Calculated properties

With DFT-HSE06, we obtain for rhombohedral Hg3 Pb2 S1 Se4 (R3m) (remark: doubtful: the cells may differ in a second way, such as a distortion that only some of them made, so their differences needn't come from the stated change) a computed VBM–CBM gap of 1.00 eV. With DFT-HSE06, we obtain for trigonal Ba1 Ge1 O6 Os1 (P312) a computed VBM–CBM gap of 1.41 eV. Calculations on monoclinic Br5 Ca4 Sb1 (C2/m) (uniaxial strain ∥ [010]: +3%, transverse dimensions constant) with HISS yield a computed VBM–CBM gap of 2.66 eV. Calculations on trigonal Hg3 Mg2 S6 Zn1 (P3m1) (in the unit cell of Cd2Hg3ZnS6) with DFT-HSE06 yield a computed VBM–CBM gap of 1.38 eV.